First-principles data

Au5Zn4Sn intermetallic in #123 by DFT (r2SCAN) → real part of the dielectric function at 633 nm -29, ε_2 at 633 nm 24
CsN2H6Cl in #15 by r2SCAN+SOC → spin-splitting energy ΔE (VB) 0.00 meV, valence-band spin-splitting coefficient α 0.00 eV Å, conduction-band spin splitting Δ_c 0.00 meV, conduction band spin splitting parameter α_c 0.00 eV Å
Nb3PoBr7 in #156 by r2SCAN+rVV10 → calculated lowest direct energy gap with spin–orbit effects 0.76 eV
α-ThSi2-type AmSi2 by DFT (r2SCAN) → average partial charge on americium by Bader partitioning 1.16 e, average partial charge on silicon by Bader partitioning -0.58 e
cesium uranium plutonium sulfide (Cs4U3PuS8) in #166 by r2SCAN+rVV10 → per-atom electron population of the occupied Cs(5p) states 5.9, cesium 5p band centre (filled states only, Fermi level at zero) -10.28 eV, per-atom electron population of the occupied U(6d) states 2.1, per-atom electron population of the occupied U(5f) states 3.1, uranium 5f band centre (filled states only, Fermi level at zero) -0.61 eV, per-atom electron population of the occupied Pu(6d) states 1.9
TiNi4Rh intermetallic in #191 by DFT (r2SCAN) → V_zz at the Ti nucleus -1.20 ×10²¹ V/m², Ti quadrupolar asymmetry parameter η_Q 0.00, absolute value of the nuclear quadrupole coupling constant of titanium 7.16 MHz, highest NQR transition frequency for Ti 1.53 MHz, V_zz at the Ni nucleus -1.02 ×10²¹ V/m², Ni quadrupolar asymmetry parameter η_Q 0.00
C9H4OF4 in #1 by r2SCAN+rVV10 → shear modulus 6.3 GPa, Young modulus 16.6 GPa, Poisson's ratio (μ) 0.31, theoretical density 1.83 g/cm^3, bulk modulus 13.2 GPa, A^U 5.9
NiMn2I6 in C2/m by r2SCAN+U+rVV10 → absolute value of the nuclear quadrupole coupling constant of manganese 2.02 MHz, highest NQR transition frequency for Mn 0.604 MHz
KCu4MgV3O13 in P21/m by DFT (r2SCAN) → shortest V–O distance 1.66 angstrom, shortest Cu–O distance 1.90 angstrom, shortest Mg–O distance 2.01 angstrom, shortest K–O distance 2.78 angstrom
Ba5B3O9Cl in #20 by DFT (r2SCAN) → m*_h,a 2.2 m_e, effective hole mass parallel to b 5.0 m_e, effective hole mass along the crystallographic c axis 7.0 m_e
MnNi6Al intermetallic in #123 by DFT (r2SCAN) → density of states at the Fermi energy 0.53 per eV per atom
cesium zinc fluoride (Cs6ZnF8) in #148 by DFT (r2SCAN) → energy above hull (E_hull) 58 meV per atom, cohesive energy of the solid 3.63 eV/atom, theoretical density 4.79 g/cm^3